Computed values

Compound	Symmetry	Theory	Result	experiment
zinc nickel fluoride (ZnNi2F6)	#136	r2SCAN+U	abs(C_Q) for Ni 3.79 MHz; highest Ni NQR frequency 1.90 MHz	-
La2Ni2GeSi	#187	r²SCAN	plasma frequency ω_p 4.17 eV; v_F,rms 3.70 ×10⁵ m/s; bulk resistivity × electron mean free path 12.5 ×10⁻¹⁶ Ω m²; smallest principal plasma frequency 2.21 eV; ħω_p (max) 4.86 eV; resistivity–mean free path product along the best axis 9.68 ×10⁻¹⁶ Ω m²	-
cotunnite-type MnF2	#62	r2SCAN+U	energy above hull (E_hull) 57 meV/atom; calculated density 4.78 g/cm3	MnF2 (P42/mnm): density = 3.98 g/cm³ (single crystal)
copper germanide (Cu6Ge5)	#15	r²SCAN	formation enthalpy 0.11 eV per atom	-
intermetallic Ca8Ir2Zn	#8	r²SCAN	shortest Ca–Ir distance 2.90 Å; shortest Ca–Zn distance 3.21 Å	-
potassium plutonium fluoride (KPu2F11)	#72	r2SCAN+U	computed electronic band gap 2.27 eV	-
AgBO2	Cc	r²SCAN	compression modulus 25 GPa	-
lanthanum titanium oxide (LaTiO3)	#167	r2SCAN+U shifted to the HSE06 gap	computed energy difference ΔE (absorption onset minus band gap) 0.52 eV; direct absorption onset at α = 10 μm⁻¹ 2.47 eV; α_direct at λ = 589 nm 0.00 per μm; ideal solar conversion efficiency of a 0.5 micron thick PV cell without phonon-assisted absorption 9.6 %	-